DFT results

* HfMn3 [P3m1, no. 156], (0001)-oriented surface: r²SCAN surface energy 2.0 J m⁻²
* C15 ScIr2 [Fd-3m]: r²SCAN D_calc 14.32 g/cm^3, E_hull (compound itself excluded from the hull) 37 meV/atom, cohesion energy 6.90 eV per atom, DOS(EF) 0.61 per eV per atom